* LiNbO3-type ZnSnO3, Sc_Zn center, substituted fraction x = 1/8: HSE (remark: doubtful: it includes the strain energy of another functional's geometry) substitution energy -3.93 eV
* V5Ni (space group C2/m), Ta substituting for V (site 1 of 3), 1 in 20: r²SCAN substitution energy 0.25 eV